DFT results

Task: estimate the PBEsol result for MgCdAl4O8 (space group F-43m).
Answer: Voigt–Reuss–Hill shear modulus 81.52 GPa, polycrystalline Young's modulus (Hill) 213.9 GPa, highest zone-center phonon frequency of the computed cell 808.9 cm^-1, formation energy referenced to the Fd3̄m phases of CdAl₂O₄ and MgAl₂O₄ 15.29 meV per atom, Voigt-Reuss-Hill Poisson ratio ν_VRH 0.312 and longitudinal sound velocity v_l (polycrystalline) 8.247 km s⁻¹

Task: estimate the PET-OMat-S (machine-learned potential) result for ScIn2AlN4 (space group Amm2).
Answer: Voigt–Reuss–Hill shear modulus 60.00 GPa, polycrystalline Young's modulus (Hill) 156.7 GPa, Voigt-Reuss-Hill Poisson ratio ν_VRH 0.306, longitudinal sound velocity v_l (polycrystalline) 6.423 km s⁻¹, transverse wave speed c_T in a polycrystalline solid 3.395 km s⁻¹ and Debye temperature from elastic constants 466.0 K

Task: estimate the PET-OMat-S (machine-learned potential) result for monoclinic Ag₄S₃TeTi (space group Cm, no. 8).
Answer: Voigt–Reuss–Hill shear modulus 14.37 GPa, polycrystalline Young's modulus (Hill) 38.41 GPa, highest zone-center phonon frequency of the computed cell 376.4 cm^-1, formation energy referenced to the I4̄2m phases of Ag₄TiTe₄ and Ag₄TiS₄ 3.996 meV per atom, Voigt-Reuss-Hill Poisson ratio ν_VRH 0.336 and longitudinal sound velocity v_l (polycrystalline) 3.305 km s⁻¹

Task: estimate the Stillinger-Weber (force field) result for rhombohedral Hg₂SSe₄Zn₃ (space group R3m, no. 160).
Answer: Voigt–Reuss–Hill shear modulus 25.71 GPa, polycrystalline Young's modulus (Hill) 68.07 GPa, elastic stiffness c11 106.6 GPa, elastic stiffness c12 48.88 GPa, elastic stiffness c13 42.63 GPa and elastic stiffness c33 98.52 GPa

Task: estimate the PBEsol result for monoclinic B₂CdO₆Sr₂ (space group C2/m, no. 12).
Answer: Voigt–Reuss–Hill shear modulus 40.38 GPa, polycrystalline Young's modulus (Hill) 107.0 GPa, highest zone-center phonon frequency of the computed cell 1254 cm^-1, Voigt-Reuss-Hill Poisson ratio ν_VRH 0.325, longitudinal sound velocity v_l (polycrystalline) 5.561 km s⁻¹ and transverse wave speed c_T in a polycrystalline solid 2.835 km s⁻¹

Task: estimate the MACE-MPA-0 (machine-learned potential) result for triclinic As₄NbO₄Ta₃ (space group P1, no. 1).
Answer: Voigt–Reuss–Hill shear modulus 33.24 GPa, polycrystalline Young's modulus (Hill) 91.33 GPa, Voigt-Reuss-Hill Poisson ratio ν_VRH 0.374, longitudinal sound velocity v_l (polycrystalline) 4.372 km s⁻¹, transverse wave speed c_T in a polycrystalline solid 1.962 km s⁻¹ and Debye temperature from elastic constants 261.4 K

Task: estimate the PBEsol result for trigonal RbNaZnF₆ (rubidium sodium zinc fluoride) (space group P312, no. 149).
Answer: Voigt–Reuss–Hill shear modulus 7.75 GPa, polycrystalline Young's modulus (Hill) 20.72 GPa, elastic stiffness c11 36.01 GPa, elastic stiffness c12 22.54 GPa, elastic stiffness c13 14.71 GPa and elastic stiffness c33 23.35 GPa

Task: estimate the PET-OMAD-S (machine-learned potential) result for tetragonal Pt-Cd-Ga compound Pt₂CdGa (space group P4/mmm, no. 123).
Answer: Voigt–Reuss–Hill shear modulus 44.28 GPa, polycrystalline Young's modulus (Hill) 121.8 GPa, elastic stiffness c11 240.5 GPa, elastic stiffness c12 106.4 GPa, elastic stiffness c13 139.7 GPa and elastic stiffness c33 206.0 GPa

Q: What does PBEsol give for rhombohedral As₃B₇P₂Sb₂ (space group R3m, no. 160)?
A: The Voigt–Reuss–Hill shear modulus is 117.0 GPa, the polycrystalline Young's modulus (Hill) is 271.7 GPa, the elastic stiffness c11 is 298.2 GPa, the elastic stiffness c12 is 54.88 GPa and the elastic stiffness c13 is 41.63 GPa.

Q: What does PET-OMAD-S (machine-learned potential) give for tetragonal Y₂ZnSb₄ (yttrium zinc antimonide) (space group P4̄m2, no. 115)?
A: The Voigt–Reuss–Hill shear modulus is 35.07 GPa, the polycrystalline Young's modulus (Hill) is 88.67 GPa, the elastic stiffness c11 is 119.6 GPa, the elastic stiffness c12 is 50.75 GPa, the elastic stiffness c13 is 46.15 GPa and the elastic stiffness c33 is 66.78 GPa.

Task: estimate the PET-MAD-S 1.6 (machine-learned potential) result for orthorhombic TiSnS₄ (titanium tin sulfide) (space group P222₁, no. 17).
Answer: Voigt–Reuss–Hill shear modulus 10.54 GPa, polycrystalline Young's modulus (Hill) 25.69 GPa, Voigt-Reuss-Hill Poisson ratio ν_VRH 0.218, longitudinal sound velocity v_l (polycrystalline) 3.121 km s⁻¹, transverse wave speed c_T in a polycrystalline solid 1.874 km s⁻¹ and Debye temperature from elastic constants 205.3 K

Task: estimate the GAM result for trigonal Cd₄Hg₂SeTe₅ (space group P3m1, no. 156).
Answer: Voigt–Reuss–Hill shear modulus 12.02 GPa, polycrystalline Young's modulus (Hill) 31.68 GPa, elastic stiffness c11 48.31 GPa, elastic stiffness c12 21.33 GPa, elastic stiffness c13 17.81 GPa and elastic stiffness c33 51.21 GPa

Q: What does PET-OMat-S (machine-learned potential) give for monoclinic In₂S₂Te (space group Cc, no. 9)?
A: The Voigt–Reuss–Hill shear modulus is 8.36 GPa, the polycrystalline Young's modulus (Hill) is 20.42 GPa, the highest zone-center phonon frequency of the computed cell is 327.2 cm^-1, the Voigt-Reuss-Hill Poisson ratio ν_VRH is 0.221, the longitudinal sound velocity v_l (polycrystalline) is 2.327 km s⁻¹ and the transverse wave speed c_T in a polycrystalline solid is 1.393 km s⁻¹.

Task: estimate the PET-OMat-S+D3(BJ) (machine-learned potential) result for triclinic MgZn₂In₂Se₆ (magnesium zinc indium selenide) (space group P1, no. 1).
Answer: Voigt–Reuss–Hill shear modulus 18.64 GPa, polycrystalline Young's modulus (Hill) 48.22 GPa, highest zone-center phonon frequency of the computed cell 321.2 cm^-1, formation energy referenced to the R3 phases of Zn₃In₂Se₆ and Mg₃In₂Se₆ 1.506 meV per atom, Voigt-Reuss-Hill Poisson ratio ν_VRH 0.294 and longitudinal sound velocity v_l (polycrystalline) 3.572 km s⁻¹

Q: What does PET-MAD-S 1.6 (machine-learned potential) give for tetragonal Hg₄SSe₂Te (space group P4̄m2, no. 115)?
A: The Voigt–Reuss–Hill shear modulus is 13.52 GPa, the polycrystalline Young's modulus (Hill) is 36.87 GPa, the elastic stiffness c11 is 69.94 GPa, the elastic stiffness c12 is 26.21 GPa, the elastic stiffness c13 is 40.12 GPa and the elastic stiffness c33 is 54.41 GPa.

Task: estimate the PET-MAD-S 1.6 (machine-learned potential) result for tetragonal BaAu₃Si (barium gold silicide) (space group I4mm, no. 107).
Answer: Voigt–Reuss–Hill shear modulus 23.88 GPa, polycrystalline Young's modulus (Hill) 64.80 GPa, elastic stiffness c11 122.0 GPa, elastic stiffness c12 38.19 GPa, elastic stiffness c13 62.06 GPa and elastic stiffness c33 111.6 GPa